compound & case & method & remark & result \\
\hline
gas-phase dissociative electron attachment e⁻ + HfH(NMe2)3 → HfH(NMe2)2 + NMe2⁻ & - & PBE0-D3(BJ)//ωB97X-D3(BJ) & not checked against measurements & reaction threshold energy from thermochemistry at 0 K 3.72 eV \\
non-crystalline Si$_3$N$_4$ with areal densities of 4.3 F and 4.3 NH per square nanometre & reaction HfCl4 → HfCl3* + Cl* (opening one of the surface's Si-N bonds), supercell area of 1.16 nm² & r2SCAN+rVV10 & one patch of a glass that a learned potential made; the saddle covers only part of the step; the slab has a lower form & Hf–N separation at the saddle point for the bond that forms 2.08 Å; Cl–Si separation at the saddle point for the bond that forms 2.35 Å; d$_{TS}$(Hf–Cl) of the bond cleaved in the reaction 2.68 Å; d$_{TS}$(N–Si) of the bond cleaved in the reaction 2.47 Å; lower bound on the magnitude of the imaginary vibrational frequency at the transition state 145 1/cm \\
gaseous ZrH & name: zirconium monohydride & ωB97M-V//ωB97X-D3(BJ) & the doublet is spin-contaminated, so the true gap may differ much; a ground state's spin is unsure & doublet–quartet electronic energy gap (E$_D$ − E$_Q$) 0.07 eV \\
non-crystalline InGaZnO$_4$ formed by cooling at 3 kelvin per picosecond & In atom (with a share of the trapped electrons; neighbours O at 2.10, 2.21, 2.22 and 2.24 Å; nearest metal In at 2.80 Å; 4.08 Å from the defect) at interstitial H (charge -1; as a hydroxyl; nearest metals Ga at 2.4 Å, Ga at 2.5 Å, Zn at 2.5 Å, Ga at 2.6 Å and In at 2.7 Å) & HSE06 on r2SCAN geometries & such values missed their lab check, which had only other elements; a learned potential made the glass; metals trap two of the electrons, and in HSE06 such forms are almost never as stable as charge +1; includes a lasting rearrangement of the glass; the sign means little, as η is near 1 & nuclear quadrupole interaction constant C_Q(¹¹⁵In) -256 MHz; asymmetry parameter of the nuclear quadrupole interaction 0.91 \\